Simulation summary

## Gd,Sc-codoped polar orthorhombic (Pca2_1) HfO₂ with Gd on 6.25% and Sc on 6.25% of the cation sites and compensating vacancies on 3.12% of the O sites, all stresses relaxed to zero, one SQS model Hf₂₈Gd₂Sc₂O₆₂, homogeneous (not domain-wall) switching with polar and spacer layers swapped
PBEsol results
remark: the same calculation in r2SCAN+rVV10 missed its lab check; real films switch at far lower fields
intrinsic switching field from the maximum slope of the energy path, forward: 9.6 MV/cm
ideal coercive field from the steepest point of the switching energy profile, backward: 7.7 MV/cm

## low-cristobalite SiO₂(101) carrying 4.9 single silanol (≡Si–OH) sites per nm², etch step (*O)SiF3 + HF(g) → *OH + SiF4(g) (HF breaking the last Si-O back bond), periodic slab with a lateral area of 1.63 nm²
rev-vdW-DF2//r2SCAN+rVV10 results
remark: r2SCAN+rVV10 missed its lab check on barriers
Ea (from the adsorbed state): 1.15 eV
ΔE‡ measured from the separated reactants: 0.58 eV
transition-state energy relative to the adsorbed products: 0.90 eV

## adsorbate-free Mo(110) paired with beta-Si₃N₄(0001) having 6.0 OH and 6.0 NH per square nanometre, initial uptake of MoCl5 after the inhibitor pyridine (100 Pa; a full layer wherever it stays), 10 Pa precursor partial pressure
transition-state theory on rev-vdW-DF2//r2SCAN+rVV10 (no better than guessing on published processes) results
remark: this method missed its lab check on sticking probabilities; first steps on ideal surfaces, not a film's selectivity; the limits are for a further step that takes 1 s or no time; the slab has a lower form; this approach missed its lab check on selectivity; uptake on Mo(110) may be too high; uptake on hydroxylated Si3N4 may be too high
lower limit of the base-10 logarithm of the rate of uptake on Mo(110) relative to that on hydroxylated Si₃N₄ at 400 °C: -0.5
lower limit of the base-10 logarithm of the rate of uptake on Mo(110) relative to that on hydroxylated Si₃N₄ at 550 °C: -2.9
upper limit of the base-10 logarithm of the rate of uptake on Mo(110) relative to that on hydroxylated Si₃N₄ at 400 °C: 6.0
upper limit of the base-10 logarithm of the rate of uptake on Mo(110) relative to that on hydroxylated Si₃N₄ at 550 °C: 5.7

## gaseous InMe(NHMe), name: methyl(methylamido)indium
ωB97M-V//ωB97X-D3(BJ) results
remark: not checked against measurements
vertical ionization energy: 7.27 eV
adiabatic ionization potential: 6.13 eV
vertical electron affinity: 1.06 eV
adiabatic electron affinity Eea: 1.53 eV
vertical detachment energy of the anion: 1.77 eV

## isolated system of one neutral titanium atom and one neutral cesium atom, positive sign corresponds to δ+ on Cs, lowest electronic state obtained
scalar-relativistic r2SCAN results
μ(R = 0.7 Å): -3.51 D
μ(R = 0.8 Å): -1.27 D
μ(R = 0.9 Å): 0.55 D
μ(R = 1 Å): 1.54 D
μ(R = 1.1 Å): 1.33 D
μ(R = 1.2 Å): 0.47 D

## wurtzite-phase Al₀.₆₇Sc₀.₃₃N(0001) layer between two platinum (111) contacts held at the same potential, 8 cation planes thick, ordered alloy with zigzag chains of the rarer cation, fcc Pt strained to fit the film, abrupt single-domain model, with Al in place of all the outermost cations at its top interface
LDA on r2SCAN+rVV10 geometries results
remark: not checked against measurements; such voltages were far off in lab checks, mostly with the wrong sign
built-in potential at zero displacement field (top minus bottom electron barrier): -0.03 V

## tetragonal P42/nmc Hf₀.₅Zr₀.₅O₂ with Sc substituting 6.25% of the cation sites and charge-compensating vacancies on 1.56% of the O sites, fully relaxed, single Hf₁₅Zr₁₅Sc₂O₆₃ SQS
r2SCAN+rVV10 results
remark: this method missed its lab check
total energy relative to the ferroelectric orthorhombic phase (Pca21): 33.4 meV per formula unit

## Ti2AlC MAX phase (space group P63/mmc)
PBEsol results
remark: not checked against measurements
λ: 0.151
electron–phonon transport coupling parameter λtr for current along a: 0.170
transport EPC constant λtr (c axis): 0.156
ω_log: 34.9 meV

## wurtzite AlN doped with 33.3% In on the cation sites, (0001) film, +1% biaxial strain, one Al₃₂In₁₆N₄₈ SQS
r2SCAN+rVV10 results
remark: not checked against measurements
open-circuit longitudinal sound velocity along the c axis: 8.30 km s⁻¹

## pristine NiSi(010) in the Pnma setting with b as the smallest lattice parameter, B atom (in BCl2; bonded to 2 Cl, and to 2 Si of the surface) of reacted BCl3 (split into BCl2 (on Ni and Si) and Cl (on Si)), adsorbed at an areal density of 0.89/nm²
r2SCAN ΔSCF on r2SCAN+rVV10 geometries results
remark: not checked against measurements; the thin slab distorts; the surface is metastable, as it has a lower form; other products may be lower
B 1s chemical shift from boron bonded to 3 Cl in the free BCl₃ molecule, vacuum-referenced by adding the adsorbate-free surface's work function: -5.82 eV
initial-state B 1s binding energy shift (vs. B bound to 3 Cl in gaseous BCl₃, work function of the adsorbate-free surface added): -2.29 eV
relaxation contribution to the B 1s chemical shift relative to B bonded to 3 Cl in the free BCl₃ molecule, after addition of the adsorbate-free substrate's work function: -3.53 eV

## cubic yttrium oxide, Zr_Y center, lowest-energy configuration for each charge state
DD-r2SCAN results
remark: the supercell may bias an open shell's anisotropy; not checked against measurements
strain derivative of the formation energy in charge state 0 under tensile biaxial strain in the (001) plane: 46 meV/%
lowest slope of formation energy vs. tensile strain among defect orientations, uniaxial stress along [110], charge 0: 5 meV/%
rate of change of the formation energy with uniaxial-stress tensile strain along [110], q = 0, highest value over orientations: 32 meV/%

## H/Ge(001)-(2×1), reaction H* + H* → H2(g) (recombinative desorption) at the two atoms of one dimer (Ge-H and Si-H), 2.56 nm² slab cell
rev-vdW-DF2//r2SCAN+rVV10 results
remark: r2SCAN+rVV10 missed its lab check on barriers; a higher saddle may lie on the way; other bonds change too; the surface rearranged as it relaxed
energy barrier: 1.96 eV
barrier for the back reaction of the adsorbed products: 0.66 eV

## gas-phase silylation TiCpCl3 + SiH4 → Ti(SiH3)Cl3 + CpH
PBE0-D3(BJ)//ωB97X-D3(BJ) results
remark: not checked against measurements
heat of reaction ΔH at 298 K: 182.2 kJ mol⁻¹

## gas-phase reaction HfCl4(CO) → HfCl4 + CO
ωB97M-V//PBE0-D3(BJ) results
remark: not checked against measurements
bond dissociation enthalpy, ΔH_298: 20.3 kJ mol⁻¹
Gibbs energy change on reaction at 298 K and 1 bar: -18 kJ mol⁻¹
Gibbs energy change on reaction at 500 K and 1 bar: -46 kJ mol⁻¹
Gibbs energy change on reaction at 700 K and 1 bar: -73 kJ mol⁻¹

## bare (111)-oriented silver surface, ordered monolayer of the thiol C6H6S (R-SH → RS* + ½ H2, R = phenyl), packing density 3.47 molecules/nm², 1 per supercell
optB88-vdW on rev-vdW-DF2 geometries results
remark: not checked against measurements; noisy by about 0.05 eV
surface work function prior to functionalisation: 4.82 eV

## bare RuAl(110), surface Ru atom (bonded to 6 Al and 4 Ru, and to N of the adsorbate; 0.2 Å above the adsorbate-free surface's top heavy atom) beside intact adsorbed SiH3(NMe2), coverage 1.00 per nm²
RPBE ΔSCF on r2SCAN+rVV10 geometries results
remark: its lab check passed, but had no case like this; at best metastable, as a reacted form is lower
Ru 3d5/2 chemical shift referenced to the substrate's own Ru 3d5/2 line: 0.20 eV

## Al (space group Fm-3m), under a constant hydrostatic pressure of 4 GPa, in tension along [111], other stresses relaxed, stress and strain counted from the hydrostatic state
r2SCAN results
transverse strain along [11̄0] at 15% tensile strain: -2.6 %

## Si(111):Cl (one Cl atop each top-layer Si atom) at an added Cl coverage of 3.5 per nm², removal of one surface atom as SiCl2(g), lateral cell area of 1.15 nm²
rev-vdW-DF2//r2SCAN+rVV10 results
remark: not checked against measurements; a rebuilt layer, which a real surface needn't reach; an upper bound
energy of removal at the most favourable site found, using surface ligands where any are needed: 1.53 eV

## polar o-Hf₀.₅Zr₀.₅O₂ with 6.25% of the cations replaced by Ga and 1.56% of the O sites left vacant as compensation, all stresses relaxed to zero, one SQS model Hf₁₅Zr₁₅Ga₂O₆₃, homogeneous (not domain-wall) switching with polar and spacer layers swapped
r2SCAN results
remark: the same calculation in r2SCAN+rVV10 missed its lab check; real films switch at far lower fields
intrinsic switching field from the maximum slope of the energy path, forward: 8.7 MV/cm
ideal coercive field from the steepest point of the switching energy profile, backward: 6.1 MV/cm

## Sc–O bond cleavage in Sc(OH)F(H₂O)-OSc(OH)₂(H₂O) (a cluster model of Sc₂O₃) by H₃PO₄ in aqueous solution, pathway with the entering group first bound to the metal, at 1 M etchant with 3 more explicit waters
ωB97M-V/SMD//B3LYP-D4 results
remark: this method missed its lab check; in ωB97M-V/SMD it lies below a neighboring minimum, so is no barrier from that side; includes the metal's uptake of water; the metal may hold too few waters; forms with a further bridge, which can be much lower, were left out
relative Gibbs energy of TS2 (hydrogen transfer, 25 °C, separated reactants as zero): -111.3 kJ mol⁻¹
Gibbs energy ΔG of the Sc–O bond-breaking transition state TS3 at 25 °C referenced to infinitely separated reactants: -104.2 kJ mol⁻¹

## the aqueous equilibrium [Fe(CN)5(H2O)]²⁻ + CN⁻ ⇌ [Fe(CN)6]³⁻ + H2O, ligand, in any protonation state: cyanide
LC-ωPBE-D3(BJ)/SMD//B3LYP-D4 with no outer waters results
remark: the same calculation in ωB97M-V/SMD missed its lab check; the method's mean absolute error on like measurements is 8.8 log units; a species' energy may be somewhat high, as it was relaxed in another filling of its open shell
log10 of the association constant at 25 °C: 14.9

## perovskite SrTiO₃/BaTiO₃ (001) superlattice, 3 cation layers alternating with 1, unstressed Pc phase
PBEsol results
remark: not checked against measurements
lowest optical phonon frequency at q = 0 (40-atom cell, no non-analytic correction): 35 cm-1
highest zone-centre optical phonon frequency in the 40-atom cell without LO-TO splitting: 817 cm-1

## a-In–Ga–Zn–O with cation ratio In:Ga:Zn = 1:2:1, O atom (neighbours Ga at 1.85 Å (which has 4 O), Zn at 1.91 Å (4 O), In at 2.15 Å (6 O)), quenched, defect-free, sample ID 1, 1 eV broadening applied, energy calibrant: measured ZnO peak
LAK with a full core hole on r2SCAN geometries results
remark: such values missed their lab check; a learned potential made the glass
X-ray absorption onset E_onset at the O K edge (0.25 Mb criterion): 532.41 eV
O K-edge XAS centroid (528–548 eV): 538.17 eV
position of the 1st of 3 absorption peaks at the O K edge: 534.1 eV
E_peak (O K-edge XAS, 2nd of 3 peaks): 536.0 eV
photon energy at the 3rd of 3 O K-edge absorption maxima: 543.5 eV

## the gas-phase dissociative electron attachment e⁻ + BMeBr2 → BMeBr + Br⁻
ωB97M-V//ωB97X-D3(BJ) results
remark: not checked against measurements
thermodynamic threshold energy at 0 K: 1.16 eV

## aqueous cleavage of the Si-O bond of SiF-O at a corner of the cage Si4O6, whose other corners bear H (a cluster model of SiO2) by F⁻, with 3 extra explicit water molecules and 1 M etchant, via an associative route
r2SCAN-D4/SMD//B3LYP-D4 results
remark: this method missed its lab check; in ωB97M-V/SMD it lies below a neighboring minimum, so is no barrier from that side
Gibbs free energy change at 25 °C from the separated reactants to transition state 1 (Si-F bond-forming step): 32.8 kJ mol⁻¹

## Ni3Al (space group Pm-3m), Cl trapped at a vacancy of Ni, Cl next to 4 Ni and 4 Al, including the vacancy's formation, Cl taken from HCl with release of H2, removed Ni referred to the pure element
RPBE on rescaled r2SCAN geometries results
remark: not checked against measurements; run without spin, though r2SCAN would give the crystal moments
dissolution energy neglecting zero-point vibrations: 3.26 eV
solution energy with zero-point vibrational energy (ZPVE) evaluated at the r2SCAN level: 3.26 eV

## gas-phase dissociative electron attachment e⁻ + ZnEt2(PMe3) → ZnEt(PMe3) + C2H5⁻
PBE0-D3(BJ)//ωB97X-D3(BJ) results
remark: not checked against measurements
thermodynamic threshold energy at 0 K: 3.08 eV

## InGaZnO₄ quenched into the amorphous state at 3 K ps⁻¹, O atom (bonded to 2 In, 1 Ga and 1 Zn at 1.88 to 2.26 Å), pristine, quenched model 2
r2SCAN with semicore states results
remark: such values missed their lab check; a learned potential made the glass
¹⁷O QCC (C_Q): -2.99 MHz

## Ir atom occupying an Ru site in amorphous Ru₅₀Ti₅₀, site-averaged
PBEsol on r2SCAN geometries results
remark: not checked against measurements; a learned potential made the glass
substitutional defect formation energy (bulk Ir and bulk Ru reservoirs): -0.63 eV

## amorphous Si2N2O with 1.7 NH2, 3.4 OH and 3.4 NH per nm², surface N atom (bonded to H and 2 Si; 1.5 Å below the surface's top heavy atom)
r2SCAN ΔSCF on r2SCAN+rVV10 geometries results
remark: its lab check passed, but had no case like this; one small patch, and a learned potential made the glass; the surface is metastable, as it has a lower form
N 1s CEBE (vs. vacuum, calibrated to one measured line): 403.23 eV
N 1s chemical shift referenced to the substrate's own N 1s line: 1.03 eV
initial-state component of the N 1s binding energy shift with respect to the substrate line: 0.53 eV
final-state contribution to the N 1s core-level shift relative to the substrate peak: 0.50 eV

## PO adsorbed on the Al-terminated Al₃Ti(110) surface
optB88-vdW//rev-vdW-DF2 results
remark: the same calculation in rev-vdW-DF2 missed its lab check
formation energy relative to H₂O(g), PH₃(g) and H₂(g): -1.27 eV

## the gas-phase reaction HfCpCl3 + Si(NH2)4 → Hf(NH2)Cl3 + Si(NH2)3(cyclo[CHCHCHCHCH]), second reactant: a molecular model of an amino group; surface modeled: silicon nitride
ωB97M-V//ωB97X-D3(BJ) results
remark: another of the model's groups binds in the highest saddle, which may lie too low
Eckart tunneling coefficient of the highest-lying transition state at 100 °C: 1
Eckart tunneling coefficient of the highest-lying transition state at 200 °C: 1
Eckart tunneling coefficient of the highest-lying transition state at 300 °C: 1
Eckart tunneling coefficient of the highest-lying transition state at 400 °C: 1